Computed values

DFT (PBEsol) run on hydroxylated α-cristobalite SiO2(101) (single silanols, 4.9 OH/nm²), band of the torsion of OH bonded to Si (one mode per cell) at the reacting site after the step Ge-O-H* + Hf(NMe2)4 → Ge-O-Hf(NMe2)3* + HNMe2 (earlier: GeCl4 binds at O-H and loses Cl as HCl, then H2O replaces the grafted group's Cl with OH, releasing HCl (three times)), 1.6 nm² cell (remark: not checked against measurements; the product may have lower forms) finished: IR intensity per cell from the dynamic dipole normal to the surface = 31 km/mol